Computed values

At the PBE with ACBN0's U's level, Br1 O1 Y1 (#129) shows a calculated band gap by ACBN0 of 5.38 eV.
According to PBEsol with ACBN0's U's, rock-salt AgF (Fm-3m) has a calculated band gap by ACBN0 of 1.42 eV. In experiments on it, the band gap is 2.8 eV.